Simulation summary

Q: What does PBEsol give for MgLi2SnSe3Te [Cm]?
A: The CBM effective mass is 0.20 m0.

Task: estimate the HSE06 result for rhombohedral HgZn3STe3 [No. 160] (lattice parameters set to HgCd3STe3 values).
Answer: calculated minimum direct energy gap 0.320 eV

Q: What does HSE06 give for La2AgSi [Pmmm]?
A: The near-Fermi-level density of states (DOS, window half-width ≈ 0.2 eV) is 0.527 states/eV per atom, the mean carrier speed at the Fermi energy is 4.507 10⁵ m/s, the Voigt–Reuss–Hill shear modulus is 21.08 GPa, the aggregate Young's modulus Y (VRH) is 56.21 GPa, the Hill-averaged Poisson ratio is 0.333 and the polycrystalline longitudinal sound velocity is 3.612 km/s.

Task: estimate the AM05 result for tetragonal TaGa2 [No. 123].
Answer: volume 20 Å3/atom

Task: estimate the PBEsol result for B2 NiMn [No. 221] (uniaxially strained by +4.5% along [111], zero transverse strain).
Answer: near-Fermi-level density of states (DOS, window half-width ≈ 0.2 eV) 0.779 states/eV per atom, mean carrier speed at the Fermi energy 3.248 10⁵ m/s, near-E_F spin polarization -63.41 %, maximum spin magnetic moment on a single atom 3.492 μ_B, strain energy E_s 21.76 meV/atom and applied uniaxial stress (σ > 0 for tension) 12.27 GPa

Task: estimate the PBEsol result for monoclinic Rb2YScSe4 [No. 10] (+2.4% axial strain in the [001] direction).
Answer: volume 28 Å3/atom

Q: What does r2SCAN give for cubic RbBaHgAs [No. 216] (remark: without LO-TO splitting)?
A: The maximum zone-center phonon frequency (no LO-TO splitting) is 103 cm^-1.

Q: What does PBEsol give for Ca4ZnHg3As4 [P1]?
A: The bulk modulus B_0 is 53 GPa.

Q: What does PBEsol give for Rb2MgCdF6 [Fm-3m] (+2.25% biaxial strain in the (001) plane, other dimensions held)?
A: The calculated minimum direct energy gap is 4.886 eV.

Task: estimate the HSE06 result for cubic Ga4Sb3P [No. 215].
Answer: calculated band gap E_g 0.6 eV

Q: What does PBEsol0 give for tetragonal ZrTi2GeO8 [No. 82]?
A: The lowest zone-center optical phonon frequency (negative if imaginary) is 137.0 cm^-1.

Task: estimate the LDA result for orthorhombic NbSi [No. 63].
Answer: ΔE_f -0.6 eV atom⁻¹